Computed values

Formula  Symmetry  Case  Functional  Remark  Result
tetragonal Cs4RbCuO2Te  No. 123  -  mBEEF  -  mean electron mass 0.60 electron masses
tetragonal SrAgO2  No. 123  -  HSE06  -  density of states within about 0.2 eV of the Fermi level 0.127 states/eV per atom
monoclinic VF2Cl2  No. 13  at 1.5 GPa  HSE06+D3(BJ)  -  net moment 0.20 μB per atom
orthorhombic HfTaPt4  No. 65  -  TM  -  density of states within about 0.4 eV of the Fermi level 0.395 states/eV per atom
rhombohedral Te2Se  No. 160  +2.4% biaxial strain in the (0001) plane  r²SCAN+D3(BJ)  -  volume 31.6 Å³ per atom
Ag5Se  P-62m  -  PBEsol  -  resistivity from phonons at 300 K (in the basal plane) 25.89 μΩ cm; resistivity from phonons at 300 K (along c) 13.39 μΩ cm; electron-phonon coupling constant λ 0.225; electrons' mean free path at 300 K 14.86 nm
MgHgS2  P-4m2  -3% uniaxial strain along [100]  WC  -  calculated band gap 1.02 eV
monoclinic HgNO2  No. 14  at 3 GPa  r²SCAN+D4  -  calculated band gap 2.07 eV
orthorhombic SnZn3Se2Te2  No. 38  -  LAK  -  hole mass (harmonic mean over directions) 0.569 m_e
orthorhombic GaInNAs  No. 31  -3% biaxial strain in the (001) plane  MS1  -  density of states within about 0.2 eV of the Fermi level 0.027 states/eV per atom; energy relative to the unstrained cell 15.13 meV/atom; mean in-plane stress, positive in tension -4.004 GPa
HfSiO4  I41/amd  -  B1WC  -  calculated smallest direct gap 7.311 eV
Hg7Se6Te  R3m  at 1 GPa  r2SCAN  -  volume 29.8 Å³ per atom
rhombohedral MgZr2C  No. 160  -  PBEsol  -  lowest optical phonon at the zone centre (negative if imaginary) 111.2 cm⁻¹
Mg2Pt4Ag2B  I4/mmm  -  HSE06  -  calculated band gap 0.00 eV
monoclinic SnPbHgO2Cl2  No. 8  -  PBEsol  doubtful  lattice constant a 11.83 Å
Fr2RbBiH5F  I4mm  -  N12  -  calculated band gap 2.28 eV
tetragonal WRu2Si  No. 123  -  r2SCAN  without LO-TO splitting  top optical phonon 361 cm⁻¹
Y2PdAg  P4/mmm  -1% biaxial strain in the (110) plane  optPBE-vdW  -  energy relative to the unstrained cell 1.854 meV/atom; mean in-plane stress, positive in tension -1.181 GPa
In5N2AsSb2  Cm  -  r2SCAN  -  lattice constant a 13.77 Å; lattice constant b 4.051 Å; lattice constant c 10.18 Å; density 6.229 g/cm³; mean distance to the nearest neighbour 2.357 Å; β of the conventional cell 120.2 °
PbSn4SeTe4  I4mm  +3% biaxial strain in the (100) plane, other dimensions held  HSE06  -  calculated smallest direct gap 0.635 eV
trigonal CaCdO2  No. 152  -  HSE06  doubtful  hole mass (harmonic mean over directions) 4.457 m_e
RbPtH2  Cmcm  -  PET-MAD-S 1.6 (machine-learned potential)  -  energy of formation -0.32 eV per atom
β-Sn  No. 141  -  PBEsol  -  density of states within about 0.2 eV of the Fermi level 0.463 states/eV per atom; mean Fermi velocity 12.85 10⁵ m/s; Drude plasma energy (mean over directions) 9.122 eV; Drude plasma energy (in the basal plane) 9.422 eV; Drude plasma energy (along c) 8.488 eV; resistivity times mean free path, ρλ (mean over directions) 8.376 10⁻¹⁶ Ω m²
In2Al2P3As  R3m  -  r2SCAN  -  lattice constant a 4.051 Å; lattice constant c 39.90 Å; density 3.965 g/cm³; mean distance to the nearest neighbour 2.444 Å